DFT results

[r2SCAN] Ca3PbSn2 [Cmcm, #63]: volume = 30.8 Å³/atom
[r2SCAN] La3AgSnS7 [P63]: static permittivity = 16.5